* epsilon-Ti$_{2}$N: phonons alone in r2SCAN, at 300 K electronic mean free path ℓ at room temperature from r²SCAN, with any spin–orbit coupling correction included 5.9 nm, phonon contribution to the electrical resistivity at room temperature at the r2SCAN level, with any spin-orbit coupling (SOC) correction included 22.93 μΩ cm
* Li4Cu2Ag3 [P-1]: phonons alone in r2SCAN, at 300 K electronic mean free path ℓ at room temperature from r²SCAN, with any spin–orbit coupling correction included 13.5 nm, phonon contribution to the electrical resistivity at room temperature at the r2SCAN level, with any spin-orbit coupling (SOC) correction included 8.67 μΩ cm
* HfSiS [No. 129]: the Boltzmann equation for a metal (on r2SCAN's electron-phonon coupling, with PBEsol's spin-orbit correction) electronic mean free path ℓ at room temperature from r²SCAN, with any spin–orbit coupling correction included 23.4 nm, phonon contribution to the electrical resistivity at room temperature at the r2SCAN level, with any spin-orbit coupling (SOC) correction included 21.48 μΩ cm, line resistivity at 8 nm linewidth and 300 K (square cross-section, r2SCAN with any spin-orbit coupling correction) 65.1 μΩ cm, τ$_{Drude}$ (300 K, r2SCAN, SOC-corrected where applicable) 37.3 fs, ratio of the largest to the smallest principal resistivity 5.48, smallest principal value of the phonon-limited resistivity tensor at room temperature 15.63 μΩ cm
* Sc4Se3S2 [C2/m]: phonons alone in r2SCAN, at 300 K electronic mean free path ℓ at room temperature from r²SCAN, with any spin–orbit coupling correction included 4.6 nm, phonon-limited electrical resistivity at room temperature 52.02 μΩ cm
* NaCl-type InTe: the Boltzmann equation for a metal (on r2SCAN's electron-phonon coupling, with PBEsol's spin-orbit correction) electronic mean free path ℓ at room temperature from r²SCAN, with any spin–orbit coupling correction included 5.2 nm, phonon contribution to the electrical resistivity at room temperature at the r2SCAN level, with any spin-orbit coupling (SOC) correction included 24.54 μΩ cm, line resistivity at 8 nm linewidth and 300 K (square cross-section, r2SCAN with any spin-orbit coupling correction) 34.8 μΩ cm, τ$_{Drude}$ (300 K, r2SCAN, SOC-corrected where applicable) 4.6 fs, ratio of worst-direction to best-direction resistivity in r2SCAN, after any SOC correction 1.00, electrical resistivity due to phonon scattering at room temperature in the direction of highest conductivity (r²SCAN plus any spin-orbit coupling correction) 24.54 μΩ cm
* SnPtMgLi [No. 216]: the Boltzmann equation for a metal (on r2SCAN's electron-phonon coupling, with PBEsol's spin-orbit correction) electronic mean free path ℓ at room temperature from r²SCAN, with any spin–orbit coupling correction included 13.3 nm, phonon contribution to the electrical resistivity at room temperature at the r2SCAN level, with any spin-orbit coupling (SOC) correction included 10.01 μΩ cm, line resistivity at 8 nm linewidth and 300 K (square cross-section, r2SCAN with any spin-orbit coupling correction) 23.6 μΩ cm, electron momentum relaxation time at room temperature (Drude model) 12.4 fs, ratio of worst-direction to best-direction resistivity in r2SCAN, after any SOC correction 1.00, electrical resistivity due to phonon scattering at room temperature in the direction of highest conductivity (r²SCAN plus any spin-orbit coupling correction) 10.01 μΩ cm
* Sc2GaAs [Cmcm]: phonons alone in r2SCAN, at 300 K electronic mean free path ℓ at room temperature from r²SCAN, with any spin–orbit coupling correction included 8.2 nm, phonon-limited electrical resistivity at room temperature 34.69 μΩ cm
* ZnZr$_{3}$O [No. 63]: phonons alone in r2SCAN, at 300 K electronic mean free path ℓ at room temperature from r²SCAN, with any spin–orbit coupling correction included 3.0 nm, phonon contribution to the electrical resistivity at room temperature at the r2SCAN level, with any spin-orbit coupling (SOC) correction included 55.00 μΩ cm
* CaZrAs2 [R-3m]: phonons alone in r2SCAN, at 300 K electronic mean free path ℓ at room temperature from r²SCAN, with any spin–orbit coupling correction included 13.6 nm, phonon contribution to the electrical resistivity at room temperature at the r2SCAN level, with any spin-orbit coupling (SOC) correction included 49.10 μΩ cm
* tetragonal Nb$_{4}$N$_{3}$: phonons alone in r2SCAN, at 300 K electronic mean free path ℓ at room temperature from r²SCAN, with any spin–orbit coupling correction included 3.4 nm, phonon contribution to the electrical resistivity at room temperature at the r2SCAN level, with any spin-orbit coupling (SOC) correction included 36.17 μΩ cm
* LaGe [Cmcm]: phonons alone in r2SCAN, at 300 K electronic mean free path ℓ at room temperature from r²SCAN, with any spin–orbit coupling correction included 3.5 nm, phonon contribution to the electrical resistivity at room temperature at the r2SCAN level, with any spin-orbit coupling (SOC) correction included 66.12 μΩ cm
* AlTi$_{3}$C$_{2}$ MAX phase: phonons alone in r2SCAN, at 300 K electronic mean free path ℓ at room temperature from r²SCAN, with any spin–orbit coupling correction included 12.2 nm, phonon contribution to the electrical resistivity at room temperature at the r2SCAN level, with any spin-orbit coupling (SOC) correction included 16.91 μΩ cm
* IrTc [No. 187]: the Boltzmann equation for a metal (on r2SCAN's electron-phonon coupling, with PBEsol's spin-orbit correction) electronic mean free path ℓ at room temperature from r²SCAN, with any spin–orbit coupling correction included 7.0 nm, phonon contribution to the electrical resistivity at room temperature at the r2SCAN level, with any spin-orbit coupling (SOC) correction included 9.16 μΩ cm, line resistivity at 8 nm linewidth and 300 K (square cross-section, r2SCAN with any spin-orbit coupling correction) 12.6 μΩ cm, τ$_{Drude}$ (300 K, r2SCAN, SOC-corrected where applicable) 8.9 fs, ratio of the largest to the smallest principal resistivity 1.09, smallest principal value of the phonon-limited resistivity tensor at room temperature 8.67 μΩ cm
* InRh$_{2}$Ge [No. 14]: phonons alone in r2SCAN, at 300 K electronic mean free path ℓ at room temperature from r²SCAN, with any spin–orbit coupling correction included 6.4 nm, phonon contribution to the electrical resistivity at room temperature at the r2SCAN level, with any spin-orbit coupling (SOC) correction included 31.49 μΩ cm
* A15 Zr3Au [Pm-3n]: the Boltzmann equation for a metal (on r2SCAN's electron-phonon coupling, with PBEsol's spin-orbit correction) electronic mean free path ℓ at room temperature from r²SCAN, with any spin–orbit coupling correction included 3.4 nm, phonon-limited electrical resistivity at room temperature 51.62 μΩ cm, line resistivity at 8 nm linewidth and 300 K (square cross-section, r2SCAN with any spin-orbit coupling correction) 64.9 μΩ cm, τ$_{Drude}$ (300 K, r2SCAN, SOC-corrected where applicable) 7.5 fs, ratio of worst-direction to best-direction resistivity in r2SCAN, after any SOC correction 1.00, electrical resistivity due to phonon scattering at room temperature in the direction of highest conductivity (r²SCAN plus any spin-orbit coupling correction) 51.62 μΩ cm
* Zr$_{4}$CN [No. 109]: phonons alone in r2SCAN, at 300 K electronic mean free path ℓ at room temperature from r²SCAN, with any spin–orbit coupling correction included 4.2 nm, phonon contribution to the electrical resistivity at room temperature at the r2SCAN level, with any spin-orbit coupling (SOC) correction included 42.62 μΩ cm
* CuY$_{2}$Ge$_{3}$ [No. 69]: phonons alone in r2SCAN, at 300 K electronic mean free path ℓ at room temperature from r²SCAN, with any spin–orbit coupling correction included 6.1 nm, phonon contribution to the electrical resistivity at room temperature at the r2SCAN level, with any spin-orbit coupling (SOC) correction included 50.74 μΩ cm
* cubic perovskite NbBaO$_{3}$: phonons alone in r2SCAN, at 300 K electronic mean free path ℓ at room temperature from r²SCAN, with any spin–orbit coupling correction included 16.0 nm, phonon-limited electrical resistivity at room temperature 9.94 μΩ cm
* Pb$_{3}$La$_{7}$O$_{2}$ [No. 65]: the Boltzmann equation for a metal (on r2SCAN's electron-phonon coupling, with PBEsol's spin-orbit correction) electronic mean free path ℓ at room temperature from r²SCAN, with any spin–orbit coupling correction included 2.9 nm, phonon-limited electrical resistivity at room temperature 75.53 μΩ cm, line resistivity at 8 nm linewidth and 300 K (square cross-section, r2SCAN with any spin-orbit coupling correction) 63.0 μΩ cm, τ$_{Drude}$ (300 K, r2SCAN, SOC-corrected where applicable) 7.1 fs, ratio of worst-direction to best-direction resistivity in r2SCAN, after any SOC correction 2.71, electrical resistivity due to phonon scattering at room temperature in the direction of highest conductivity (r²SCAN plus any spin-orbit coupling correction) 54.65 μΩ cm
* AgCa$_{2}$Si$_{3}$ [No. 69]: phonons alone in r2SCAN, at 300 K electronic mean free path ℓ at room temperature from r²SCAN, with any spin–orbit coupling correction included 14.8 nm, phonon contribution to the electrical resistivity at room temperature at the r2SCAN level, with any spin-orbit coupling (SOC) correction included 46.50 μΩ cm
* Hf5Si3 [P63/mcm]: the Boltzmann equation for a metal (on r2SCAN's electron-phonon coupling, with PBEsol's spin-orbit correction) electronic mean free path ℓ at room temperature from r²SCAN, with any spin–orbit coupling correction included 6.1 nm, phonon-limited electrical resistivity at room temperature 41.33 μΩ cm, line resistivity at 8 nm linewidth and 300 K (square cross-section, r2SCAN with any spin-orbit coupling correction) 37.1 μΩ cm, τ$_{Drude}$ (300 K, r2SCAN, SOC-corrected where applicable) 14.4 fs, ratio of worst-direction to best-direction resistivity in r2SCAN, after any SOC correction 2.00, electrical resistivity due to phonon scattering at room temperature in the direction of highest conductivity (r²SCAN plus any spin-orbit coupling correction) 27.56 μΩ cm
* Zr6NiSb2 [P-62m]: the Boltzmann equation for a metal (on r2SCAN's electron-phonon coupling, with PBEsol's spin-orbit correction) electronic mean free path ℓ at room temperature from r²SCAN, with any spin–orbit coupling correction included 3.6 nm, phonon contribution to the electrical resistivity at room temperature at the r2SCAN level, with any spin-orbit coupling (SOC) correction included 56.00 μΩ cm, line resistivity at 8 nm linewidth and 300 K (square cross-section, r2SCAN with any spin-orbit coupling correction) 28.0 μΩ cm, electron momentum relaxation time at room temperature (Drude model) 9.2 fs, ratio of worst-direction to best-direction resistivity in r2SCAN, after any SOC correction 6.95, electrical resistivity due to phonon scattering at room temperature in the direction of highest conductivity (r²SCAN plus any spin-orbit coupling correction) 24.03 μΩ cm
* 1H-AlCaSi: phonons alone in r2SCAN, at 300 K electronic mean free path ℓ at room temperature from r²SCAN, with any spin–orbit coupling correction included 4.4 nm, phonon contribution to the electrical resistivity at room temperature at the r2SCAN level, with any spin-orbit coupling (SOC) correction included 46.05 μΩ cm
* Sc5ZrN4 [C2/m]: phonons alone in r2SCAN, at 300 K electronic mean free path ℓ at room temperature from r²SCAN, with any spin–orbit coupling correction included 7.7 nm, phonon-limited electrical resistivity at room temperature 35.30 μΩ cm